DFT results

GaN (gallium nitride), manganese at an interstitial site by r²SCAN => nearest-neighbour distance dNN of Mn (neighbour: N), charge +3 1.93 Å, nearest-neighbour distance dNN of Mn (neighbour: N), charge +2 2.01 Å, nearest-neighbour distance dNN of Mn (neighbour: N), charge +1 1.93 Å, nearest-neighbour distance dNN of Mn (neighbour: N), charge 0 1.91 Å